Task: estimate the rev-vdW-DF2 result for the calcium lead molybdenum oxide Ca₃PbMo₂O₁₀ (space group Pmm2).
Answer: volume 17.3 Å³ per atom

Task: estimate the r²SCAN+rVV10 result for Y₂IrNi intermetallic (space group Amm2).
Answer: volume 20.6 Å³ per atom

Task: estimate the SevenNet-0 (machine-learned potential) result for TaAg₄ intermetallic (space group I4/m).
Answer: volume 17.9 Å³ per atom

Q: What does r²SCAN give for TiCu₄Al intermetallic (space group Cmmm)?
A: The volume is 12.7 Å³ per atom.

Q: What does PET-OMAD-S (machine-learned potential) give for the barium tin telluride BaSn₂Te₃ (space group P1̄)?
A: The volume is 35.2 Å³ per atom.

Q: What does SevenNet-l3i5 (machine-learned potential) give for ScFe₂SiC (space group Cmcm)?
A: The volume is 12.3 Å³ per atom.

Task: estimate the PBEsol result for the titanium cobalt ruthenium silicide Ti₃Co₂RuSi₃ (space group Amm2).
Answer: volume 13.0 Å³ per atom

Task: estimate the PBEsol+U result for the magnesium nickel oxide Mg₃NiO₄ (space group Cmmm).
Answer: volume 9.1 Å³ per atom

Q: What does PET-OMAD-S (machine-learned potential) give for BeHg₄Se₃Te₂ (space group Imm2)?
A: The volume is 28.3 Å³ per atom.

Task: estimate the PBEsol result for Ta₂InSe₂S₂ (space group Imm2).
Answer: volume 22.1 Å³ per atom

Task: estimate the r²SCAN result for Ti₄CdAg intermetallic (space group Pmmn).
Answer: volume 17.6 Å³ per atom

Q: What does r²SCAN give for the vanadium ruthenium silicide VRu₂Si (space group P4₂/mmc)?
A: The volume is 12.9 Å³ per atom.

Task: estimate the r²SCAN+SOC result for Ga3NPSb (space group P3m1).
Answer: volume 19.8 Å³ per atom

Task: estimate the MACE-MPA-0 (machine-learned potential) result for CaScCu2Ge2 (space group P-3m1).
Answer: volume 18.6 Å³ per atom

Task: estimate the r²SCAN result for NbRu₆Al₅ intermetallic (space group Immm).
Answer: volume 13.7 Å³ per atom

Task: estimate the HSE06 result for the barium silver copper sulfide BaAgCuS₂ (space group Cmme).
Answer: volume 22.2 Å³ per atom